Calculations on W_V (site 1 of 4) in CaV₄O₁₀ (Pm) (substituted fraction x = 1/8) with BEEF-vdW yield a density of states within about 0.4 eV of the Fermi level of 0.184 states/eV per atom, a spin polarisation near the Fermi level of 30.81 %, a net spin moment of the cell of 2.399 μB and a largest spin moment on one atom of 0.898 μB.
With BEEF-vdW, we obtain for Sc₆InS₄ (P2₁/m) a density of states within about 0.4 eV of the Fermi level of 0.612 states/eV per atom.
With vdW-DF3-opt2, we obtain for D019 Ti₃Sn (P6₃/mmc) a density of states within about 0.4 eV of the Fermi level of 1.246 states/eV per atom.
With GGA-PBEsol, we obtain for Y2Ge (P31m) a density of states within about 0.4 eV of the Fermi level of 1.228 states/eV per atom.
With HISS, we obtain for a neutral La vacancy (8-fold site) in La3Au8Al3 (P-1) (28-atom cell) a density of states within about 0.4 eV of the Fermi level of 0.394 states/eV per atom.
Calculations on Hf₃Nb₃Pd₄Al₆ (Amm2) with HSE yield a density of states within about 0.4 eV of the Fermi level of 0.415 states/eV per atom and an energy of mixing from Hf3Pd2Al3 and Nb3Pd2Al3 in the P-62m structure of 18.81 meV/atom.
With WC, we obtain for Rh₃Bi₂S₂ (R-3m) a density of states within about 0.4 eV of the Fermi level of 0.520 states/eV per atom.
With GGA-PBEsol, we obtain for neutral Nᵢ in Hf₃GaC₂ (P6₃/mmc) (36 atoms per supercell) a density of states within about 0.4 eV of the Fermi level of 0.256 states/eV per atom.